## tetragonal Cs<sub>2</sub>SrZnBr<sub>6</sub> (No. 87)
PET-OMat-S+D3(BJ) (machine-learned potential) results
shear modulus (Hill average): 7.56 GPa
Young's modulus (Hill average): 20.47 GPa
elastic constant C11: 32.68 GPa
elastic constant C12: 14.77 GPa
elastic constant C13: 20.81 GPa
elastic constant C33: 35.68 GPa

## Hf2RuTiO8 (C222)
MACE-MPA-0 (machine-learned potential) results
shear modulus (Hill average): 49.99 GPa
Young's modulus (Hill average): 135.3 GPa
Poisson's ratio (Hill average): 0.353
longitudinal speed of sound in a polycrystal: 5.764 km/s
transverse speed of sound in a polycrystal: 2.745 km/s
elastic Debye temperature: 388.8 K

## tetragonal Fe<sub>6</sub>PtMn (No. 123)
PET-OMat-S (machine-learned potential) results
shear modulus (Hill average): 68.47 GPa
Young's modulus (Hill average): 179.2 GPa
elastic constant C11: 263.0 GPa
elastic constant C12: 67.46 GPa
elastic constant C13: 135.3 GPa
elastic constant C33: 206.8 GPa

## 2H-silicon
CHGNet 0.3.0 (machine-learned potential) results
shear modulus (Hill average): 46.85 GPa
Young's modulus (Hill average): 118.6 GPa
elastic constant C11: 144.4 GPa
elastic constant C12: 58.73 GPa
elastic constant C13: 47.58 GPa
elastic constant C33: 162.8 GPa
lab value: Si (Fd-3m): shear modulus 63.7 GPa (300 K), Young's modulus 165 GPa (single crystal, whisker)

## rhombohedral Bi<sub>2</sub>RuAlO<sub>6</sub> (No. 148)
SevenNet-l3i5 (machine-learned potential) results
shear modulus (Hill average): 50.73 GPa
Young's modulus (Hill average): 133.0 GPa
Poisson's ratio (Hill average): 0.311
longitudinal speed of sound in a polycrystal: 4.538 km/s
transverse speed of sound in a polycrystal: 2.378 km/s
elastic Debye temperature: 347.0 K

## monoclinic Na<sub>6</sub>SnWO<sub>8</sub> (No. 3)
PET-MAD-S 1.6 (machine-learned potential) results
shear modulus (Hill average): 45.67 GPa
Young's modulus (Hill average): 112.8 GPa

## platinum
EAM (force field) results
shear modulus (Hill average): 62.13 GPa
Young's modulus (Hill average): 173.6 GPa
elastic constant C11: 341.8 GPa
elastic constant C12: 250.0 GPa
elastic constant C44: 76.08 GPa
Poisson's ratio (Hill average): 0.397
lab value: shear modulus 61 GPa (polycrystal, 291 K, pure, cast), Young's modulus 168 GPa (293 K), C11 347 GPa (fcc), C12 251 GPa (cubic, single crystal, 298 K), C44 77 GPa (fcc), Poisson's ratio 0.39

## hexagonal HfNb<sub>3</sub>C<sub>2</sub>N<sub>2</sub> (No. 187)
MACE-MPA-0 (machine-learned potential) results
shear modulus (Hill average): 137.0 GPa
Young's modulus (Hill average): 356.7 GPa
elastic constant C11: 510.8 GPa
elastic constant C12: 211.9 GPa
elastic constant C13: 205.5 GPa
elastic constant C33: 438.1 GPa